BEEF-vdW gives BaZnTiSe$_4$ (P4/nbm, #125) a reciprocal of the direction-averaged inverse hole effective mass of 0.778 m_0. r²SCAN+rVV10+SOC predicts that Pb$_2$CdSe$_3$ (P$\bar{3}$m1, #164) has a reciprocal of the direction-averaged inverse hole effective mass of 0.267 m_0. MS1 gives SrAuP (Cmc2$_1$, #36) (remark: doubtful: the gap is so narrow that the bands may be inverted) a reciprocal of the direction-averaged inverse hole effective mass of 0.154 m_0. SG4 predicts that LiTlZnSe$_2$ (C2/m, #12) (remark: doubtful) has a reciprocal of the direction-averaged inverse hole effective mass of 0.861 m_0. LDA gives MgSnGe2O6 (R3) a reciprocal of the direction-averaged inverse hole effective mass of 0.625 m_0. r²SCAN+rVV10 predicts that a sheet of WMoS3Se (C2/m) (1 layer) (remark: doubtful) has a reciprocal of the direction-averaged inverse hole effective mass of 0.490 m_0. r2SCAN gives Cs$_2$KInBr$_4$ (I4/mmm, #139) a reciprocal of the direction-averaged inverse hole effective mass of 0.641 m_0, a G$_{VRH}$ of 5.87 GPa, a Young's modulus E in the Hill approximation of 15.48 GPa, an elastic modulus C$_{11}$ of 33.73 GPa, an elastic modulus C$_{12}$ of 4.55 GPa and an elastic modulus C$_{13}$ of 4.33 GPa. r2SCAN predicts that Ag$_2$GaBO$_4$ (I$\bar{4}$, #82) (remark: doubtful) has a reciprocal of the direction-averaged inverse hole effective mass of 3.095 m_0. optPBE-vdW gives Mg$_4$Ga$_2$BiSbN$_8$ (Pm, #6) (remark: doubtful: the gap is so narrow that the bands may be inverted) a reciprocal of the direction-averaged inverse hole effective mass of 1.681 m_0. PBEsol gives SrCaGe (P4/nmm, #129) a reciprocal of the direction-averaged inverse hole effective mass of 0.282 m_0, a G$_{VRH}$ of 19.62 GPa, a Young's modulus E in the Hill approximation of 49.17 GPa, an elastic modulus C$_{11}$ of 65.95 GPa and an elastic modulus C$_{12}$ of 3.80 GPa. LDA predicts that RbBaBr$_3$ (Pmmn, #59) (remark: doubtful) has a reciprocal of the direction-averaged inverse hole effective mass of 2.551 m_0. PBEsol predicts that BaSr$_3$Sb$_2$O (I4mm, #107) has a reciprocal of the direction-averaged inverse hole effective mass of 0.220 m_0, a G$_{VRH}$ of 25.90 GPa, a Young's modulus E in the Hill approximation of 64.04 GPa, an elastic modulus C$_{11}$ of 84.50 GPa and an elastic modulus C$_{12}$ of 24.87 GPa. r²SCAN+D3(BJ)+SOC predicts that CuBiSF2 (Cmcm) (remark: doubtful) has a reciprocal of the direction-averaged inverse hole effective mass of 2.461 m_0. AM05 predicts that CsKMg$_2$Sb$_2$ (P4mm, #99) has a reciprocal of the direction-averaged inverse hole effective mass of 0.480 m_0. r2SCAN gives Pb$_4$MgSe$_3$S$_2$ (P1, #1) a reciprocal of the direction-averaged inverse hole effective mass of 0.287 m_0 and a mixing energy relative to Pb$_4$MgS$_5$ and Pb$_4$MgSe$_5$ in the I4 structure of 1.494 meV per atom. PBEsol predicts that LaYNi$_2$O$_5$ (Pm, #6) (remark: doubtful) has a reciprocal of the direction-averaged inverse hole effective mass of 7.333 m_0. rVV10 gives α-V$_2$O$_5$ (Pmmn, #59) a reciprocal of the direction-averaged inverse hole effective mass of 2.481 m_0. HSE06+D3(BJ) gives Ca2HFBrCl (I212121) a reciprocal of the direction-averaged inverse hole effective mass of 1.049 m_0, a G$_{VRH}$ of 24.51 GPa, a Young's modulus E in the Hill approximation of 61.29 GPa, a highest Γ-point phonon frequency of the simulation cell of 1023 cm-1, a mixing energy relative to Ca$_2$HFBr$_2$ and Ca$_2$HFCl$_2$ in the P$\bar{4}$m2 structure of 9.973 meV per atom and a ν$_H$ of 0.250. rVV10 predicts that CuAsF5 (C2/c) (remark: not the ground state; doubtful) has a reciprocal of the direction-averaged inverse hole effective mass of 2.459 m_0. r2SCAN gives RbKZrCl$_6$ (I$\bar{4}$, #82) (remark: doubtful) a reciprocal of the direction-averaged inverse hole effective mass of 2.288 m_0. mBJ predicts that chalcopyrite BeGeAs$_2$ has a reciprocal of the direction-averaged inverse hole effective mass of 0.232 m_0. HSE06 gives AlInV$_2$O$_8$ (C2/m, #12) (remark: doubtful) a reciprocal of the direction-averaged inverse hole effective mass of 1.953 m_0. r2SCAN predicts that Ba$_4$Sr$_2$N$_3$H$_3$ (C2/m, #12) (remark: doubtful) has a reciprocal of the direction-averaged inverse hole effective mass of 1.325 m_0. PBEsol predicts that Mg$_2$Zn$_4$Se$_4$STe (Cm, #8) has a reciprocal of the direction-averaged inverse hole effective mass of 0.323 m_0 and a mixing energy relative to Mg$_2$Zn$_4$Se$_5$Te and Mg$_2$Zn$_4$S$_5$Te in the Cm structure of 2.288 meV per atom.